{"formula": "VSi2", "sg": "P6222", "case": "free-standing 0.74 nm thick (10-10) film, 11 atomic layers, both faces Si-terminated and cut 0.64 Å above the next Si layer, 300 K, current along [1-210], by projection on atomic spheres", "xc": "DFT (r2SCAN)", "share of the ballistic conductance (layer 7 from the top, Si) [%]": 1.1, "share of the ballistic conductance (layer 8 from the top, Si) [%]": 1.5, "share of the ballistic conductance (layer 9 from the top, V) [%]": 32.8, "share of the ballistic conductance (layer 10 from the top, Si) [%]": 1.5, "share of the ballistic conductance (layer 11 from the top, Si) [%]": 8.3}
{"formula": "gaseous Ru(MeCp)⁻", "case": "triplet, anion of: (methylcyclopentadienyl)ruthenium", "xc": "B2GP-PLYP-D3(BJ)//ωB97X-D3(BJ)", "remark": "the singlet is spin-contaminated, so the true gap is probably about twice this; a ground state's spin is unsure", "electronic energy of the singlet relative to the triplet [eV]": 0.25}
{"formula": "the reaction SiClF2* → SiClF* + F* on Ni-terminated δ-Ni2Si(100) (axes b < a < c)", "xc": "harmonic transition-state theory on RPBE//rev-vdW-DF2", "log10 of the forward rate constant in s⁻¹ (200 °C)": 0.4, "log10 of the forward rate constant in s⁻¹ (300 °C)": 2.5, "log10 of the forward rate constant in s⁻¹ (400 °C)": 4.0, "log10 of the backward rate constant in s⁻¹ (300 °C, per site at unit coverages)": 9.3}
{"formula": "Mo2N (fcc metal with ordered N in half of its octahedral holes)(001) / fcc Ir(111) junction", "case": "listed from the bottom up, matched at 6:17 surface cells, strained by up to 1.6%, each crystal's close-packed rows turned from the last one's by 4°", "xc": "DFT (r2SCAN)", "remark": "this method missed its lab check; an idealized interface; it has moments that may be an artifact; a lower structure may exist", "work of adhesion (between the lower Mo2N and the upper Ir) [J/m²]": 3.73}
{"formula": "initially bare RuAl(110), after adsorbing 1.0 S per nm²", "case": "removal of one surface atom as Ru(g), 1.00 nm² cell", "xc": "r²SCAN+rVV10", "remark": "not checked against measurements; an upper bound; r2SCAN+rVV10's magnetism here may be an artefact", "removal energy (at the easiest site found, with any ligands taken from the surface) [eV]": 7.72}
{"formula": "alpha-quartz SiO2", "sg": "P3221", "case": "Ge on Si's site next to a vacancy of O, charge -1, spin 1/2, about C1 symmetry, nucleus: O with 1 Si at 1.58 Å and 1 Ge at 1.84 Å, 1.84 Å from the atom with the most spin", "xc": "r²SCAN on HSE06 geometries", "remark": "a lower, rearranged state exists", "quadrupole coupling eQVzz/h of ¹⁷O [MHz]": -5.23, "net spin on the atom (in its Voronoi cell) [electrons]": 0.023}
{"formula": "cubic Ga1 Sb1", "sg": "F4̄3m", "case": "non-dissociated screw dislocation, Burgers vector 1/2⟨110⟩, line along ⟨110⟩, lowest core structure found, dipole array with cores 21 Å apart", "xc": "DFT (r2SCAN)", "remark": "not checked against measurements; a split core, whose energy depends on the cell; the lowest core is split in two, so its energy depends on the cell", "core energy (core radius b) [eV/Å]": 0.267, "line energy (core and elastic parts) [eV/Å]": 0.597}
{"formula": "Ru(101̄5) slab with adsorbed cyclo[C(C(C)(CH₂))CCHC(CH₂)CHCH]", "xc": "r²SCAN+rVV10//rev-vdW-DF2", "remark": "the same calculation in rev-vdW-DF2 missed its lab check", "formation energy (against CH4(g) and H2(g)) [eV]": 8.68}